According to PBEsol, V2Co3Ni [Cmmm] (at 2.5 GPa) has a volume per atom of 10.7 A^3/atom.

According to r2SCAN+SOC, Ca2GaSi3 [No. 25] has a volume per atom of 20.8 A^3/atom.

According to PBEsol, ordered Cd0.4Hg0.4Zn0.2Se [No. 160] (biaxially strained by +2.4% in the (10-10) plane, cell otherwise fixed) has a frequency of the lowest Γ-point optical mode (negative values denote imaginary frequencies) of 22.03 1/cm.

According to PET-OMat-S (machine-learned potential), Ga2AlP2As [No. 119] (at 2 gigapascals) has a volume per atom of 21.2 A^3/atom.